DFT results

Task: estimate the RPBE//rev-vdW-DF2 result for Sc(Me-amd)2 adsorbed on Al/Sc-terminated Al3Sc(111) (Me-amd: N,N'-dimethylacetamidinate) (remark: the same calculation in rev-vdW-DF2 missed its lab check).
Answer: formation energy referenced to solid Sc and gas-phase CH4, NH3 and H2 7.76 eV

Q: What does transition-state theory on r²SCAN-D4//PBE0-D3(BJ) give for the gas-phase reaction Rh(acac)3 + H2 → RhH(acac)2 + Hacac (acac: acetylacetonato) (remark: not checked against measurements; oxidative addition wasn't searched)?
A: The log10 of the pseudo-first-order rate constant in s⁻¹ at 100 Pa of co-reactant and 200 °C is -12.4, the log10 of the pseudo-first-order rate constant in s⁻¹ at 100 Pa of co-reactant and 300 °C is -9.3 and the log10 of the pseudo-first-order rate constant in s⁻¹ at 100 Pa of co-reactant and 400 °C is -7.0.

Q: What does r²SCAN ΔSCF on r²SCAN+rVV10 geometries give for an O atom (bonded to H and O, and to Rh of the surface) of intact adsorbed H2O2 on clean Rh(111) surface (at a coverage of 1.01/nm²) (remark: not checked against measurements; at best metastable, as a reacted form is lower)?
A: The O 1s core-level shift relative to O bonded to H and O in gas-phase H2O2 (adsorbate-free surface's work function added) is -2.64 eV, the initial-state part of the O 1s shift (relative to O bonded to H and O in gaseous H2O2, after adding the adsorbate-free surface's work function) is 1.85 eV and the final-state (screening) part of the O 1s shift (relative to O bonded to H and O in gaseous H2O2, after adding the adsorbate-free surface's work function) is -4.49 eV.

Task: estimate the DFT-PBEsol result for Si,C-codoped wurtzite Al0.67Sc0.33N with 4.17% of the cation sites occupied by Si and 4.17% of the anion sites by C (σ = 0, single SQS configuration, Al30Sc16Si2C2N46).
Answer: c-axis longitudinal acoustic velocity with piezoelectric stiffening 8.57 km/s

Q: What does PBE0-D3(BJ) give for the gas-phase reaction CBr2 → CBr + Br?
A: The C-Br internuclear distance to the outgoing ligand in the undissociated reactant is 1.875 Å, the total Wiberg-Mayer bond order to the dissociating ligand is 1.36, the relaxed bond stiffness (inverse compliance) of the bond being cleaved is 243 N/m, the sum of Bader atomic charges over the leaving ligand in the reactant is 0.00 e and the electronic bond dissociation energy without fragment relaxation is 288 kJ mol⁻¹.

Task: estimate the DFT-r2SCAN result for Mg on the Ge site in argutite (GeO2).
Answer: Bader charge on Mg for defect charge state q = -2 1.76 e

Q: What does harmonic transition-state theory on rev-vdW-DF2 give for the reaction H2* → 2 H* on Mo(110) precovered with 12.5 CO per nm² (1.12 nm² cell) (remark: this method missed its lab check on clean surfaces' barriers)?
A: The log10 of the rate constant of the forward reaction in s⁻¹ at 200 °C is 1.6, the log10 of the rate constant of the forward reaction in s⁻¹ at 300 °C is 3.0, the log10 of the rate constant of the forward reaction in s⁻¹ at 400 °C is 3.9, the log10 of the reverse rate constant in s⁻¹ at 300 °C, per site at unit coverages is 4.6 and the log10 of the reactive sticking probability at 300 °C, assuming no blocking by the layer is -8.6.

Task: estimate the transition-state theory on PBE0-D3(BJ) result for the gas-phase reaction WCl5 + SiH4 → WHCl4 + SiH3Cl (remark: not checked against measurements; spin-orbit coupling is treated only roughly).
Answer: log10 of the pseudo-first-order rate constant in s⁻¹ at 100 Pa of co-reactant and 200 °C -3.2, log10 of the pseudo-first-order rate constant in s⁻¹ at 100 Pa of co-reactant and 300 °C -2.1 and log10 of the pseudo-first-order rate constant in s⁻¹ at 100 Pa of co-reactant and 400 °C -1.3

Q: What does r²SCAN with HSE06 band edges give for Ge on the Ga site in ZB GaAs (each chemical potential set to the energy per atom of the pure element) (remark: not checked against measurements)?
A: The formation energy with the Fermi level at midgap is 1.14 eV and the most stable charge state with the Fermi level at midgap is 1 e.

Q: What does RPBE on r²SCAN geometries give for glide on (110) with slip vector 1/2[1-11] in Ta [Im-3m] (3% tensile strain normal to the plane, including the work done against the constant normal stress) (remark: not checked against measurements)?
A: The γus (normal relaxation only) is 583 mJ/m².

Q: What does DFT-r2SCAN give for nitrogen-doped polar orthorhombic Hf0.5Zr0.5O2 (space group Pca2_1), N on 9.38% of anion sites, compensating V_O on 4.69% of O sites (σ = 0, single SQS configuration, Hf16Zr16O55N6) (remark: not checked against measurements; a more distorted form of the stress-free polar phase is lower)?
A: The unit-cell dimension a is 5.230 Å, the lattice parameter b is 5.086 Å and the unit-cell parameter c is 5.095 Å.

Q: What does DFT-r2SCAN give for an O atom (bonded to 3 In; 3.92 Å from the defect) at interstitial H (charge -1; as a hydroxyl; nearest metals Zn at 2.5 Å, Zn at 2.5 Å, Zn at 2.7 Å, In at 2.9 Å and Zn at 3.1 Å) in amorphous oxide of In and Zn in the atomic ratio 1:2 (remark: not checked against measurements; a learned potential made the glass; it may ionize in a larger cell; metals trap two of the electrons, and in HSE06 such forms are almost never as stable as charge +1; includes a lasting rearrangement of the glass; without the cell's charged background, about 0.2 eV higher per unit of positive charge; with the core hole its sign may differ)?
A: The initial-state contribution to the O 1s binding energy shift from the average over O atoms in the defect-free film is 0.17 eV and the initial-state contribution to the O 1s binding energy shift, referenced to the same atom with no defect present is 0.01 eV.

Task: estimate the HISS result for N_O in amorphous In-Ga-Zn-O (In:Ga:Zn = 1:3:2) (O site originally coordinated by Ga (1.84 Å), Zn (1.88 Å) and In (2.22 Å)) (remark: a learned potential made the glass; not checked against measurements, and a related check on crystals missed; a single hole may be bound too weakly; one site in one model).
Answer: trap depth Ec − Et (+/0) 2.28 eV, trap depth Ec − Et (0/−) 1.73 eV, trap level Et − Ev (+/0) 1.60 eV and trap level Et − Ev (0/−) 2.14 eV

Task: estimate the TASK on r²SCAN geometries result for In2O3 (cubic, Ia-3) with a substitutional Ti content of 9.5×10²⁰/cm³ (3.12% of In lattice sites) (r2SCAN cell dimensions of the dopant-free crystal, periodic neutral dopants on 6-coordinate sites with O ligands, local point group 2, spin-orbit effects excluded) (remark: not checked against measurements; another form is close in energy, and other methods may prefer it).
Answer: valence-band shift ΔEv relative to the undoped crystal, aligned at the host cores -0.034 eV, band-unfolding weight of the VBM state 93 %, Ti character at the top of the valence band 0.0 %, shift of the conduction band minimum on doping, referenced to the host atomic cores 0.001 eV, Bloch character retained by the conduction band edge 98 % and Ti-projected weight of the conduction-band edge 0.6 %

Q: What does PBEsol with a finer k-mesh on r²SCAN+rVV10 geometries give for a short-circuited V(001)/PbTiO3(001)/V(001) capacitor with a tetragonal P4mm film (16 cation planes thick, ending in TiO2 below and PbO above, bcc V strained to fit the film, abrupt single-domain model, at the top electrode) (remark: the same calculation in r2SCAN+rVV10 missed its lab check; the electrode is strained by up to 7.9%; carriers spilled into the film in r2SCAN+rVV10, so barriers and fields reflect a pinned band edge, not the interface; sensitive to the k-mesh; includes any change in the interface's bonding)?
A: The ΔΦB for electrons (P away from electrode − P toward electrode) is 0.02 eV.

Task: estimate the B3LYP-D4/C-PCM result for the third transition state in the aqueous cleavage of the Si-O bond of SiF3-OSi(NH2)3 (a cluster model of silicon oxynitride) by HF with H3O⁺ (3 further explicit waters, etchant at 1 mol/L, its parts already together, associative path; at this point: H transfer).
Answer: length of the Si–O bond to the leaving group 1.804 Å and magnitude of the unstable-mode frequency 392 cm^-1